Calculated properties

Task: estimate the r2SCAN+rVV10 result for YAlTe3 (Ama2).
Answer: mean Bader basin volume (Y) 16.4 Å³, mean Bader basin volume (Al) 8.8 Å³ and mean Bader basin volume (Te) 49.8 Å³

Q: What does r2SCAN give for La14ScMg (No. 123)?
A: The mean Bader basin volume (La) is 36.1 Å³, the mean Bader basin volume (Sc) is 28.0 Å³ and the mean Bader basin volume (Mg) is 31.9 Å³.

Task: estimate the r2SCAN result for Nb2Ir2SnSi (Pm).
Answer: mean Bader basin volume (Nb) 14.3 Å³, mean Bader basin volume (Ir) 23.8 Å³, mean Bader basin volume (Sn) 19.7 Å³ and mean Bader basin volume (Si) 15.6 Å³

Task: estimate the r2SCAN result for Au$_{5}$PtLa$_{6}$ (Immm, orthorhombic).
Answer: mean Bader basin volume (La) 22.3 Å³, mean Bader basin volume (Pt) 30.9 Å³ and mean Bader basin volume (Au) 30.3 Å³

Task: estimate the r2SCAN result for IrDySi (Pnma, orthorhombic).
Answer: mean Bader basin volume (Dy) 15.2 Å³, mean Bader basin volume (Ir) 23.5 Å³ and mean Bader basin volume (Si) 14.6 Å³

Task: estimate the r2SCAN+rVV10 result for Ba5LaTe6 (C2/m).
Answer: mean Bader basin volume (Ba) 29.6 Å³, mean Bader basin volume (La) 25.4 Å³ and mean Bader basin volume (Te) 53.1 Å³

Task: estimate the r2SCAN+rVV10 result for Sr$_{3}$AsN (P2$_{1}$/m, monoclinic).
Answer: mean Bader basin volume (Sr) 23.4 Å³, mean Bader basin volume (As) 55.6 Å³ and mean Bader basin volume (N) 30.1 Å³

Task: estimate the r2SCAN+rVV10 result for Cs$_{2}$GeI$_{2}$Br$_{2}$ (I4/mmm, tetragonal).
Answer: mean Bader basin volume (Cs) 41.4 Å³, mean Bader basin volume (Ge) 17.8 Å³, mean Bader basin volume (I) 44.5 Å³ and mean Bader basin volume (Br) 46.3 Å³

Task: estimate the r2SCAN result for Ti2Ir2GaAl (P-6m2).
Answer: mean Bader basin volume (Ti) 10.0 Å³, mean Bader basin volume (Ir) 25.0 Å³, mean Bader basin volume (Ga) 12.4 Å³ and mean Bader basin volume (Al) 6.3 Å³

Q: What does r2SCAN+rVV10 give for FeMnTe$_{4}$ (P2/m, monoclinic)?
A: The mean Bader basin volume (Mn) is 12.4 Å³, the mean Bader basin volume (Fe) is 12.4 Å³ and the mean Bader basin volume (Te) is 31.9 Å³.

Q: What does r2SCAN give for Ba2As2TeO9 (P-1)?
A: The mean Bader basin volume (Ba) is 24.8 Å³, the mean Bader basin volume (As) is 7.9 Å³, the mean Bader basin volume (Te) is 19.0 Å³ and the mean Bader basin volume (O) is 16.2 Å³.

Task: estimate the r2SCAN+rVV10 result for Fr$_{5}$H$_{3}$I$_{2}$ (C2/m, monoclinic).
Answer: mean Bader basin volume (Fr) 47.4 Å³, mean Bader basin volume (H) 21.5 Å³ and mean Bader basin volume (I) 60.9 Å³

Q: What does r2SCAN give for BeHgCsF$_{6}$ (C2, monoclinic)?
A: The mean Bader basin volume (Cs) is 37.2 Å³, the mean Bader basin volume (Hg) is 16.5 Å³, the mean Bader basin volume (Be) is 1.3 Å³ and the mean Bader basin volume (F) is 16.2 Å³.

Q: What does r2SCAN give for GaRhTi$_{2}$ (P4/mmm, tetragonal)?
A: The mean Bader basin volume (Ti) is 10.8 Å³, the mean Bader basin volume (Rh) is 21.4 Å³ and the mean Bader basin volume (Ga) is 17.6 Å³.

Q: What does r2SCAN give for La4InGe (C2/c)?
A: The mean Bader basin volume (La) is 30.9 Å³, the mean Bader basin volume (In) is 42.7 Å³ and the mean Bader basin volume (Ge) is 30.0 Å³.

Task: estimate the r2SCAN+rVV10 result for CsNaB2Cl8 (P-3).
Answer: mean Bader basin volume (Cs) 35.2 Å³, mean Bader basin volume (Na) 9.6 Å³, mean Bader basin volume (B) 2.5 Å³ and mean Bader basin volume (Cl) 30.4 Å³

Task: estimate the r2SCAN result for GaIr$_{2}$Sc (P4/mmm, tetragonal).
Answer: mean Bader basin volume (Sc) 9.1 Å³, mean Bader basin volume (Ir) 20.4 Å³ and mean Bader basin volume (Ga) 10.6 Å³

Task: estimate the r2SCAN result for La2Pt3Ga5 (Ibam).
Answer: mean Bader basin volume (La) 21.4 Å³, mean Bader basin volume (Pt) 24.3 Å³ and mean Bader basin volume (Ga) 15.7 Å³

Q: What does r2SCAN give for rock-salt NdS?
A: The mean Bader basin volume (Nd) is 20.3 Å³ and the mean Bader basin volume (S) is 27.4 Å³.

Q: What does r2SCAN+rVV10 give for Al$_{2}$Th$_{2}$Se (R$\bar{3}$m, rhombohedral)?
A: The mean Bader basin volume (Th) is 25.8 Å³, the mean Bader basin volume (Al) is 17.2 Å³ and the mean Bader basin volume (Se) is 29.9 Å³.

Q: What does r2SCAN give for BaSeF$_{6}$ (R$\bar{3}$m, rhombohedral)?
A: The mean Bader basin volume (Ba) is 23.3 Å³, the mean Bader basin volume (Se) is 9.5 Å³ and the mean Bader basin volume (F) is 14.4 Å³.

Task: estimate the r2SCAN+rVV10 result for Ba4TeSeS2 (P2/m, #10).
Answer: mean Bader basin volume (Ba) 28.5 Å³, mean Bader basin volume (Te) 51.2 Å³, mean Bader basin volume (Se) 44.4 Å³ and mean Bader basin volume (S) 39.0 Å³

Task: estimate the r2SCAN result for LaPtIn3 (I4mm).
Answer: mean Bader basin volume (La) 24.7 Å³, mean Bader basin volume (Pt) 27.7 Å³ and mean Bader basin volume (In) 24.0 Å³

Q: What does r2SCAN give for RuHfP (Pnma, orthorhombic)?
A: The mean Bader basin volume (Hf) is 12.7 Å³, the mean Bader basin volume (Ru) is 16.4 Å³ and the mean Bader basin volume (P) is 15.6 Å³.